DFT results

monoclinic HfVO4 (Cm, No. 8) / PET-OMat-S (machine-learned potential) / frequency of the lowest Γ-point optical mode (negative values denote imaginary frequencies): 99.35 1/cm